First-principles data

We ran BEEF-vdW on rescaled rev-vdW-DF2 geometries on one Br-for-Sc substitution 4.8 Å deep in ScSi(010) with Sc termination (axes c < a < b, Br relaxes off the site) (remark: the same calculation in rev-vdW-DF2 missed its lab check on pure metals; run without spin, though it may be magnetic; metastable, as a structure with a displaced host atom lies lower) and found that its substitution energy (Br taken from gaseous HBr minus ½ H2, Sc returned to solid Sc) is 3.85 eV.

We ran r2SCAN+rVV10 on rescaled rev-vdW-DF2 geometries on a single Mg_Mo defect on a site 4.0 Å under the stepped (321) surface of Mo (remark: the same calculation in rev-vdW-DF2 missed its lab check on pure metals) and found that its substitution energy (Mg taken from solid Mg, Mo returned to solid Mo) is 0.85 eV.

We ran rev-vdW-DF2 on Mg substituting for one Co atom at a depth of 0.2 Å in Al/Co-terminated CoAl(110) (structural relaxation displaces magnesium from the site) (remark: this method missed its lab check on pure metals) and found that its substitution energy (Mg taken from solid Mg, Co returned to ferromagnetic solid Co) is -0.12 eV and its segregation energy (from the like site 4.1 Å deep, negative if this site is favored) is -2.53 eV.

When one Mo-for-Si substitution 1.4 Å deep in NiSi2(111) with Si termination is calculated with BEEF-vdW on rescaled rev-vdW-DF2 geometries (remark: the same calculation in rev-vdW-DF2 missed its lab check on pure metals), the substitution energy (Mo taken from solid Mo, Si returned to solid Si) is 1.28 eV and the segregation energy (from the like site 4.6 Å deep, negative if this site is favored) is 0.69 eV.

When F substituting for one Al atom at a depth of 2.1 Å in Al/Ni-terminated NiAl(110) (structural relaxation displaces fluorine from the site) is calculated with RPBE on rescaled rev-vdW-DF2 geometries (remark: the same calculation in rev-vdW-DF2 missed its lab check on pure metals; metastable, as a structure with a displaced host atom lies over 1 eV lower), the substitution energy (F taken from gaseous HF minus ½ H2, Al returned to solid Al) is 3.90 eV and the segregation energy (from the like site 4.2 Å deep, negative if this site is favored) is 0.20 eV.

When the (112) slab of tetragonal MoSi2 with one Mg atom substituted at the Mo site 3.1 Å below its Si-terminated surface is calculated with rev-vdW-DF2 (remark: this method missed its lab check on pure metals; a host atom moved far off its site), the substitution energy (Mg taken from solid Mg, Mo returned to solid Mo) is 2.53 eV and the segregation energy (from the like site 5.0 Å deep, negative if this site is favored) is -0.31 eV.

When Ge in place of one Si atom 0.6 Å below the Si-terminated C54-TiSi2(111) surface (axes a < b < c) is calculated with rev-vdW-DF2 (remark: this method missed its lab check on pure metals; the clean surface is partly reconstructed), the substitution energy (Ge taken from solid Ge, Si returned to solid Si) is -0.12 eV and the segregation energy (from the like site 4.4 Å deep, negative if this site is favored) is -0.41 eV.

We ran r2SCAN+rVV10 on rescaled rev-vdW-DF2 geometries on one Ag-for-Si substitution 0.4 Å deep in NbSi2(10-12) with Si termination (remark: the same calculation in rev-vdW-DF2 missed its lab check on pure metals) and found that its substitution energy (Ag taken from solid Ag, Si returned to solid Si) is 1.30 eV and its segregation energy (from the like site 4.1 Å deep, negative if this site is favored) is -1.31 eV.

We ran r2SCAN+rVV10 on rescaled rev-vdW-DF2 geometries on Sb substituting for one Rh atom at a depth of 2.3 Å in Al/Rh-terminated RhAl(110) (remark: the same calculation in rev-vdW-DF2 missed its lab check on pure metals; metastable, as a structure with a displaced host atom lies over 1 eV lower) and found that its substitution energy (Sb taken from gaseous SbH3 minus 3/2 H2, Rh returned to solid Rh) is 2.79 eV and its segregation energy (from the like site 4.3 Å deep, negative if this site is favored) is -1.25 eV.

When Si in place of one Cu atom 3.7 Å below the Cu(110) surface is calculated with BEEF-vdW on rescaled rev-vdW-DF2 geometries (remark: the same calculation in rev-vdW-DF2 missed its lab check on pure metals), the substitution energy (Si taken from solid Si, Cu returned to solid Cu) is -0.14 eV.

We ran r2SCAN+rVV10 on rescaled rev-vdW-DF2 geometries on a single Ag_Al defect in the first atomic layer of IrAl(110) (Al/Ir termination) (remark: the same calculation in rev-vdW-DF2 missed its lab check on pure metals) and found that its substitution energy (Ag taken from solid Ag, Al returned to solid Al) is 2.43 eV and its segregation energy (from the like site 4.4 Å deep, negative if this site is favored) is -1.27 eV.

We ran BEEF-vdW on rescaled rev-vdW-DF2 geometries on tin replacing one host atom in the outermost plane of the tungsten (100) surface (remark: the same calculation in rev-vdW-DF2 missed its lab check on pure metals) and found that its substitution energy (Sn taken from solid α-Sn, W returned to solid W) is -1.86 eV and its segregation energy (from the like site 4.6 Å deep, negative if this site is favored) is -4.10 eV.

When platinum substituted for one aluminum atom 2.7 Å beneath the aluminum-terminated (110) surface of gamma TiAl (Miller indices in the 4-atom cell setting) is calculated with r2SCAN+rVV10 on rescaled rev-vdW-DF2 geometries (remark: the same calculation in rev-vdW-DF2 missed its lab check on pure metals; the slab may have a lower magnetic state), the substitution energy (Pt taken from solid Pt, Al returned to solid Al) is -1.28 eV and the segregation energy (from the like site 5.5 Å deep, negative if this site is favored) is -0.09 eV.

When B in place of one N atom 0.8 Å below the N-terminated ε-TaN(10-11) surface is calculated with BEEF-vdW on rescaled rev-vdW-DF2 geometries (remark: the same calculation in rev-vdW-DF2 missed its lab check on pure metals), the substitution energy (B taken from gaseous BH3 minus 3/2 H2, N returned to gaseous NH3 minus 3/2 H2) is 0.74 eV and the segregation energy (from the like site 4.8 Å deep, negative if this site is favored) is -0.08 eV.

We ran rev-vdW-DF2 on Pt substituting for one Ni atom at a depth of 0.5 Å in Ni/Si-terminated NiSi(111) (indices refer to a cell with b < a < c) (remark: this method missed its lab check on pure metals) and found that its substitution energy (Pt taken from solid Pt, Ni returned to ferromagnetic solid Ni) is -0.49 eV and its segregation energy (from the like site 4.0 Å deep, negative if this site is favored) is -0.33 eV.

When O in place of one Ni atom 3.8 Å below the Ni-terminated δ-Ni2Si(100) surface (axes b < a < c, O relaxes off the site) is calculated with BEEF-vdW on rescaled rev-vdW-DF2 geometries (remark: the same calculation in rev-vdW-DF2 missed its lab check on pure metals; the clean slab may be magnetic), the substitution energy (O taken from gaseous H2O minus H2, Ni returned to ferromagnetic solid Ni) is 2.59 eV.

When Al in place of one W atom 1.2 Å below the Si-terminated tetragonal WSi2(112) surface is calculated with r2SCAN+rVV10 on rescaled rev-vdW-DF2 geometries (remark: the same calculation in rev-vdW-DF2 missed its lab check on pure metals), the substitution energy (Al taken from solid Al, W returned to solid W) is 2.31 eV and the segregation energy (from the like site 5.1 Å deep, negative if this site is favored) is -0.15 eV.

We ran BEEF-vdW on rescaled rev-vdW-DF2 geometries on substitutional Mg at a site 2.2 Å below the Ir(111) surface (remark: the same calculation in rev-vdW-DF2 missed its lab check on pure metals) and found that its substitution energy (Mg taken from solid Mg, Ir returned to solid Ir) is -1.01 eV and its segregation energy (from the like site 4.4 Å deep, negative if this site is favored) is -0.53 eV.

We ran r2SCAN meta-GGA on Ti on Ru's site in amorphous Ru70Ta30 (mean over sites) (remark: not checked against measurements; a learned potential made the glass) and found that its substitution energy (against bulk Ti and bulk Ru) is -0.65 eV.

When the Br_Ru defect 4.3 Å beneath the Al-terminated (100) surface of RuAl is calculated with rev-vdW-DF2 (remark: this method missed its lab check on pure metals), the substitution energy (Br taken from gaseous HBr minus ½ H2, Ru returned to solid Ru) is 3.42 eV.

We ran BEEF-vdW on rescaled rev-vdW-DF2 geometries on Co/Si-terminated CoSi2(110) with one Si atom in the outermost plane replaced by Al (remark: the same calculation in rev-vdW-DF2 missed its lab check on pure metals) and found that its substitution energy (Al taken from solid Al, Si returned to solid Si) is -0.01 eV and its segregation energy (from the like site 3.8 Å deep, negative if this site is favored) is -0.04 eV.

We ran rev-vdW-DF2 on substitutional Cu at a site 4.3 Å below the Rh(111) surface (remark: this method missed its lab check on pure metals) and found that its substitution energy (Cu taken from solid Cu, Rh returned to solid Rh) is 0.52 eV.

We ran BEEF-vdW on rescaled rev-vdW-DF2 geometries on Si-terminated PtSi(011) with one Si atom in the surface plane replaced by Al (indices refer to a cell with b < a < c) (remark: the same calculation in rev-vdW-DF2 missed its lab check on pure metals) and found that its substitution energy (Al taken from solid Al, Si returned to solid Si) is -0.45 eV and its segregation energy (from the like site 5.1 Å deep, negative if this site is favored) is 0.37 eV.

When oxygen replacing one host atom in the outermost plane of the tantalum (110) surface (structural relaxation displaces oxygen from the site) is calculated with r2SCAN+rVV10 on rescaled rev-vdW-DF2 geometries (remark: the same calculation in rev-vdW-DF2 missed its lab check on pure metals; metastable, as the impurity lies lower away from the site), the substitution energy (O taken from gaseous H2O minus H2, Ta returned to solid Ta) is -1.50 eV and the segregation energy (from the like site 4.6 Å deep, negative if this site is favored) is -1.84 eV.